{"formula": "Ru", "sg": "P63/mmc", "case": "(0001) cleavage with Os replacing Ru atoms at the fracture plane, 3.95 Os atoms/nm² (1 per 4 primitive surface cells), charge-neutral supercell, cleaved between atomic layers 2.13 Å apart", "xc": "r²SCAN+rVV10 on r²SCAN geometries", "remark": "not checked against measurements", "rigid ΔW_sep per Os atom (doped minus pure crystal) [eV]": 0.12, "maximum traction under rigid separation (estimated at the r2SCAN peak-traction opening) [GPa]": 42.9, "peak traction change Δσ_max/σ_max,0 relative to the pure crystal (estimated at the r²SCAN peak opening) [%]": 2.1}